Computed values

Q: What does a mean-field microkinetic model on optB88-vdW//rev-vdW-DF2 (worse than guessing on published processes) give for thermal atomic layer deposition of Ru on Ru(0001) from Ru(Me-amd)2(CO)2 and (CH3)2NNH2, with the metal precursor dosed first (doses: 10 Pa for 2 s then 100 Pa for 10 s, with 5 s purges, Me-amd: N,N'-dimethylacetamidinate) (remark: this model missed its lab check; the precursor already loosens a ligand as it lands; the model has no sink for the precursor's carbon, so any that stays limits growth; self-limited growth, with solid C favoured)?
A: The net Ru gain per ALD cycle at a substrate temperature of 300 °C is 0.88 atoms/nm².